* defect of charge +2 consisting of holes self-trapped as a peroxide in an amorphous oxide of indium, gallium and zinc in the atomic ratio 3:1:1, on atoms within a few Å of an O site at the top of the valence band, originally bonded to Zn at 1.98 Å, Ga at 2.01 Å, In at 2.14 Å, In at 2.27 Å, Fermi level at the conduction band minimum, against the perfect film: HISS (remark: a learned potential made the glass; not checked against measurements, and a related check on crystals missed; one site in one model) formation energy of the defect in the +2 charge state 3.56 eV